CI₂ + Br⁺ dissociation channel of isolated CBrI₂⁺ by ωB97M-V//ωB97X-D3(BJ) (remark: not checked against measurements) => D(0 K) 6.56 eV
the gas-phase dissociation Si(SiH3)F⁺ → SiF⁺ + SiH3 by ωB97M-V//ωB97X-D3(BJ) (remark: not checked against measurements) => D(0 K) 1.41 eV